Q: What does r2SCAN give for tetragonal Ag2 Al3 [I4/mmm, tetragonal] (in the unit cell of Ru2Al3)?
A: The ⟨d_NN⟩ is 2.597 Å and the average Ag-site bond length (14 nearest neighbors) is 2.777 Å.

Q: What does r2SCAN give for rhombohedral F3 O3 Rb3 W1 [R3, rhombohedral] (in the unit cell of K3WO3F3)?
A: The ⟨d_NN⟩ is 2.130 Å and the average Rb-site bond length (6 nearest neighbors) is 2.759 Å.

Task: estimate the r2SCAN result for cubic Bi1 Ir1 Ti1 [F-43m, cubic] (in the unit cell of TiCoBi).
Answer: ⟨d_NN⟩ 2.593 Å and average Ir-site bond length (8 nearest neighbors) 2.593 Å

Q: What does r2SCAN give for tetragonal Al1 C2 Hf1 [P4/mmm, tetragonal] (+2.4% axial strain along [001] at fixed cross-section)?
A: The ⟨d_NN⟩ is 2.263 Å, the d_min(C–first shell) is 2.263 Å and the longest C–X distance (X = first-shell neighbor) is 2.282 Å.

Task: estimate the PBEsol result for tetragonal Ag1 Cu2 Mo1 [P4/mmm, tetragonal] (in the unit cell of MoPt2Ag).
Answer: ⟨d_NN⟩ 2.748 Å and average Cu-site bond length (12 nearest neighbors) 2.789 Å

Q: What does r2SCAN give for orthorhombic Ag2 Ge1 S2 Te1 [Imm2, orthorhombic] (in the unit cell of Ag2SnS2Te)?
A: The ⟨d_NN⟩ is 2.436 Å and the average Ge-site bond length (2 nearest neighbors) is 2.224 Å.

Q: What does HSE06 give for K3NaSe2 [P-4m2] (on the lattice of K3NaTe2)?
A: The ⟨d_NN⟩ is 3.448 Å and the average Se-site bond length (8 nearest neighbors) is 3.464 Å.

Task: estimate the HSE06 result for KNaCdTe2 [I-4m2] (on the lattice of KNaHgTe2).
Answer: ⟨d_NN⟩ 3.142 Å and average Cd-site bond length (8 nearest neighbors) 3.140 Å

Task: estimate the r2SCAN result for HgTl2PbCl4 [C2/m] (-3% biaxial strain in the (100) plane, other dimensions held).
Answer: ⟨d_NN⟩ 2.973 Å, d_min(Cl–first shell) 2.847 Å and longest Cl–X distance (X = first-shell neighbor) 3.138 Å

Q: What does r2SCAN give for Sc2Ge [P4/nmm] (on the lattice of Ti2Ge)?
A: The ⟨d_NN⟩ is 2.611 Å and the mean radius of the first coordination shell around the scandium site is 2.663 Å.

Q: What does r2SCAN give for baddeleyite-type NbNO ((010) plane strained biaxially by +1.5%, remaining dimensions unchanged)?
A: The ⟨d_NN⟩ is 2.012 Å, the d_min(N–first shell) is 2.054 Å and the longest N–X distance (X = first-shell neighbor) is 2.261 Å.

Task: estimate the r2SCAN result for tetragonal Be1 O2 Zn1 [I-42d, tetragonal] ((100) plane strained biaxially by +1.5%, remaining dimensions unchanged).
Answer: ⟨d_NN⟩ 1.756 Å, d_min(Be–first shell) 1.678 Å and longest Be–X distance (X = first-shell neighbor) 1.682 Å

Q: What does r2SCAN give for rhombohedral Cd2 Mg1 O6 W1 [R3, rhombohedral] ([0001]–[11-20] shear strain: +3%)?
A: The ⟨d_NN⟩ is 1.988 Å and the d_min(Mg–first shell) is 2.036 Å.

Task: estimate the r2SCAN result for cubic Ba2 O6 Sc1 Ti1 [Fm-3m, cubic] (in the unit cell of Ba2ScSnO6).
Answer: ⟨d_NN⟩ 2.206 Å and average Ti-site bond length (6 nearest neighbors) 2.003 Å

Task: estimate the r2SCAN result for trigonal Rh2 Sc3 [P-3m1, trigonal] (in the unit cell of Sc3Pt2).
Answer: ⟨d_NN⟩ 2.793 Å and average Rh-site bond length (11 nearest neighbors) 2.911 Å

Q: What does r2SCAN+D3(BJ) give for TiPt2S3Se3 [Cm] (-2.25% biaxial strain in the (001) plane, other dimensions held)?
A: The ⟨d_NN⟩ is 2.397 Å, the d_min(S–first shell) is 2.312 Å and the longest S–X distance (X = first-shell neighbor) is 2.500 Å.

Task: estimate the r2SCAN result for tetragonal Al2 Sr1 Te4 [I422, tetragonal] ((001) plane strained biaxially by -2.25%, remaining dimensions unchanged).
Answer: ⟨d_NN⟩ 2.746 Å, d_min(Sr–first shell) 3.469 Å and longest Sr–X distance (X = first-shell neighbor) 3.469 Å

Q: What does r2SCAN give for hexagonal Ag1 Bi1 Cu1 [P63mc, hexagonal] (in the unit cell of CuInBi)?
A: The ⟨d_NN⟩ is 2.676 Å and the average Ag-site bond length (3 nearest neighbors) is 2.590 Å.

Q: What does HSE06+D3 give for monoclinic In1 S4 Sb1 [P2/m, monoclinic] (-1.5% axial strain along [010] at fixed cross-section)?
A: The ⟨d_NN⟩ is 2.512 Å, the d_min(In–first shell) is 2.583 Å and the longest In–X distance (X = first-shell neighbor) is 2.642 Å.

Q: What does r2SCAN give for tetragonal ordered GaAs0.2Sb0.8 [I-4m2, tetragonal] (in the unit cell of In5AsSb4)?
A: The ⟨d_NN⟩ is 2.791 Å and the average Ga-site bond length (4 nearest neighbors) is 2.802 Å.

Q: What does r2SCAN give for monoclinic Al1 B1 Cd4 Ir4 [C2/m, monoclinic] (in the unit cell of Ir4In4AlB)?
A: The ⟨d_NN⟩ is 2.415 Å and the average Cd-site bond length (9 nearest neighbors) is 2.923 Å.

Task: estimate the r2SCAN+D3(BJ) result for alpha-mercury sulfide (+1.5% axial strain along [0001] at fixed cross-section).
Answer: ⟨d_NN⟩ 2.386 Å, d_min(Hg–first shell) 2.386 Å and longest Hg–X distance (X = first-shell neighbor) 2.386 Å

Q: What does r2SCAN give for TaHfV2N4 [Pmm2] (on the lattice of TaNbV2N4)?
A: The ⟨d_NN⟩ is 2.116 Å and the average Hf-site bond length (6 nearest neighbors) is 2.185 Å.

Task: estimate the r2SCAN result for B20 PtAl [P213] (+2.25% shear strain between [110] and [001]).
Answer: ⟨d_NN⟩ 2.595 Å, d_min(Al–first shell) 2.589 Å and longest Al–X distance (X = first-shell neighbor) 2.650 Å